## tetragonal Sr3Tl2H2 in I4/mmm
r²SCAN+rVV10 results
magnetic moment: 0.00 μB/atom

## monoclinic Cu2SiS3 in Cc
r²SCAN results
magnetic moment: 0.00 μB/atom

## W2C in P-31m
r²SCAN results
magnetic moment: 0.00 μB/atom

## rhombohedral K2TaSbO6 in R3
r²SCAN results
magnetic moment: 0.00 μB/atom

## TiGeTe4 in Cmc21
r²SCAN+rVV10 results
magnetic moment: 0.00 μB/atom

## tetragonal sodium iron arsenide in P4/nmm
r²SCAN results
magnetic moment: 0.00 μB/atom

## tetragonal AuZn4Ga4 in I4/mmm
r²SCAN results
magnetic moment: 0.00 μB/atom

## Ni3Sn-type lanthanum trialuminide
r²SCAN+rVV10 results
magnetic moment: 0.00 μB/atom